First-principles data

r²SCAN+D4 gives an Al substitutional on Mg (Al_Mg) in MgGa2 (I4/mmm) (1/9 substitution) (remark: doubtful) a density of states within about 0.4 eV of the Fermi energy of 0.363 states/eV per atom.

WC predicts that Ag2In3Sn3 (C222) has a density of states within about 0.4 eV of the Fermi energy of 0.395 states/eV per atom.

BEEF-vdW predicts that a neutral missing Mg atom (V_Mg) (site 1 of 3) in Mg5Y3 (Cmmm) (32-atom supercell) has a density of states within about 0.4 eV of the Fermi energy of 0.919 states/eV per atom.

HSE gives ScTiCu4Al2 (I41/amd) a density of states within about 0.4 eV of the Fermi energy of 0.229 states/eV per atom.

r²SCAN gives a neutral interstitial O atom (O_i) in CaLa2SbN (P4/mmm) (30-atom supercell) a density of states within about 0.4 eV of the Fermi energy of 0.605 states/eV per atom.

optB88-vdW predicts that RuRh4Pt7 (P-3m1) has a density of states within about 0.4 eV of the Fermi energy of 1.526 states/eV per atom.

WC predicts that InAl5P3As3 (P3m1) has a density of states within about 0.4 eV of the Fermi energy of 0.239 states/eV per atom.

r²SCAN predicts that BaRhF6 (R-3m) (remark: doubtful: the cells may differ in a second way, such as a distortion that only some of them made, so their differences needn't come from the stated change) has a density of states within about 0.4 eV of the Fermi energy of 0.476 states/eV per atom and a spin polarization near the Fermi level of -89.57 %.

DFT-LDA gives a neutral missing Y atom (V_Y) in Mg4YCu2 (R-3m) (28-atom supercell) a density of states within about 0.4 eV of the Fermi energy of 0.442 states/eV per atom.

HSE06+D3(BJ) gives a Lu substitutional on Y (Lu_Y) in YSnSe2O (Cmme) (1/6 substitution) a density of states within about 0.4 eV of the Fermi energy of 0.129 states/eV per atom.

r²SCAN+rVV10 predicts that a neutral missing Fe atom (V_Fe) (site 2 of 3) in Fe4Co3NiB4 (Amm2) (36-atom supercell) has a density of states within about 0.4 eV of the Fermi energy of 0.552 states/eV per atom, a spin polarization near the Fermi level of -52.11 %, a total magnetic moment per cell of 39.06 μ_B and a largest local magnetic moment (spin contribution) of 2.747 μ_B.

optPBE-vdW gives a neutral Hf vacancy in a sheet of HfVS2Se2 (36-atom cell) a density of states within about 0.4 eV of the Fermi energy of 0.419 states/eV per atom, a spin polarization near the Fermi level of 34.81 %, a total magnetic moment per cell of 3.175 μ_B and a largest local magnetic moment (spin contribution) of 0.744 μ_B.

r²SCAN+D3(BJ)-ATM predicts that Zr4SiC2 (P21/m) has a density of states within about 0.4 eV of the Fermi energy of 0.454 states/eV per atom.

rev-vdW-DF2 predicts that a Lu substitutional on In (Lu_In) in NaCl-type InSe (1/16 substitution) has a density of states within about 0.4 eV of the Fermi energy of 0.425 states/eV per atom.

GGA-PBEsol predicts that a Zr substitutional on W (Zr_W) in WRh3 (P63/mmc) (1/6 substitution) (remark: doubtful: the average over energy may be far from the value at the Fermi level itself, and can even change the other way) has a density of states within about 0.4 eV of the Fermi energy of 0.665 states/eV per atom.

r²SCAN gives a Sb substitutional on Ta (Sb_Ta) (site 1 of 2) in Ta3PbS6 (P63/mcm) (1/12 substitution) a density of states within about 0.4 eV of the Fermi energy of 0.297 states/eV per atom.

r²SCAN+SOC gives Se substituting for Te in Pd2BiTe3 (P-3m1) (1 in 18) a density of states within about 0.4 eV of the Fermi energy of 0.448 states/eV per atom.

r²SCAN+D3(BJ) predicts that Ti5Ir6Zn (C2/m) has a density of states within about 0.4 eV of the Fermi energy of 0.604 states/eV per atom.

HSE predicts that an O substitutional on N (O_N) (next to 1 Hf, 3 Nb and 2 Zr) in HfZrNb2N4 (P-1) (1/16 substitution) has a density of states within about 0.4 eV of the Fermi energy of 0.171 states/eV per atom.

r²SCAN predicts that MgIn2 (C2/c) has a density of states within about 0.4 eV of the Fermi energy of 0.376 states/eV per atom.

HSEsol gives a Cd substitutional on Pd (Cd_Pd) in A15 Ti3Pd (1/8 substitution) a density of states within about 0.4 eV of the Fermi energy of 0.800 states/eV per atom.

HISS gives P substituting for S (3-fold site) in Bi5S8 (F-43m) (1 in 16) (remark: doubtful: the cells may differ in a second way, such as a distortion that only some of them made, so their differences needn't come from the stated change) a density of states within about 0.4 eV of the Fermi energy of 0.153 states/eV per atom.

HSE gives a neutral missing In atom (V_In) (site 2 of 4) in Au5Ag3In6Sn2 (Pmm2) (32-atom supercell) a density of states within about 0.4 eV of the Fermi energy of 0.300 states/eV per atom.

BEEF-vdW gives a neutral O interstitial in Y3ScIr4 (P4/mmm) (32-atom cell) a density of states within about 0.4 eV of the Fermi energy of 0.406 states/eV per atom.

optPBE-vdW gives Hf2SnSe4Te2 (P3m1) a density of states within about 0.4 eV of the Fermi energy of 0.217 states/eV per atom.

DFT-LDA predicts that an Au substitutional on Ag (Au_Ag) in Ca3Pd2Ag (P4/mmm) (1/4 substitution) has a density of states within about 0.4 eV of the Fermi energy of 0.401 states/eV per atom.

HSE predicts that a Cd substitutional on Ag (Cd_Ag) (site 3 of 6) in Ag2Cu (P3m1) (1/24 substitution) has a density of states within about 0.4 eV of the Fermi energy of 0.228 states/eV per atom.

GGA-PBEsol predicts that La2Cu4As3 (I-4m2) has a density of states within about 0.4 eV of the Fermi energy of 0.476 states/eV per atom.

MS-B86bl gives a Zr substitutional on Ti (Zr_Ti) in TiAl3 (C2/m) (1/9 substitution) a density of states within about 0.4 eV of the Fermi energy of 0.511 states/eV per atom.

GGA-PBEsol predicts that a neutral Pd vacancy in PdAu5In2 (Pbam) (32-atom cell) has a density of states within about 0.4 eV of the Fermi energy of 0.363 states/eV per atom.

SOGGA gives TaWIr6 (P4/mmm) a density of states within about 0.4 eV of the Fermi energy of 0.469 states/eV per atom.

HSE gives a neutral native La interstitial (La_i) in La2Ru3RhGe4 (P-4m2) (30-atom supercell) a density of states within about 0.4 eV of the Fermi energy of 0.309 states/eV per atom.